Computed values

Task: estimate the r2SCAN+rVV10 result for K₂BeGeTe₄ (space group I4̄2m).
Answer: theoretical density 4.59 g/cm³, formation energy with respect to competing phases 14 meV per atom and atomization energy per atom 3.13 eV/atom

Task: estimate the DFT (r2SCAN) result for the (112̄2) Ti₃MoIr₂ surface (space group P3̄m1).
Answer: specific surface energy 3.08 J/m^2